Simulation summary

a single Ru adatom at a densely packed step edge of W(110) was studied in DFT-PBEsol (remark: the same calculation in r2SCAN+rVV10 missed its lab check on metal adatoms), where its adsorption energy at the step's foot, from the free atom (negative if bound) equals -7.793 eV.

Within r2SCAN+rVV10, a lone Ru adatom on stepped Ni(111) at the B step (triangular microfacet) (remark: this method missed its lab check on metal adatoms; the adatom is metastable, as it's lower once it enters or rearranges the surface) is found to have an adsorption energy at the step's foot, from the free atom (negative if bound) of -5.538 eV.

Within DFT-PBEsol, Ru adatom on Ru(0001) at a B step with a triangular microfacet and Al at every third edge site (remark: the same calculation in r2SCAN+rVV10 missed its lab check on metal adatoms; functionals disagree on its spin; the added element's arrangement is assumed) is found to have an adsorption energy at the step's foot, from the free atom (negative if bound) of -6.799 eV.

Within RPBE, an isolated Cu adatom at an Sn-alloyed close-packed step edge on Cu(100) (Sn in alternate edge sites) (remark: the same calculation in r2SCAN+rVV10 missed its lab check on metal adatoms; the adatom is metastable, as it's lower once it enters or rearranges the surface; the added element's arrangement is assumed) is found to have an adsorption energy at the step's foot, from the free atom (negative if bound) of -2.798 eV.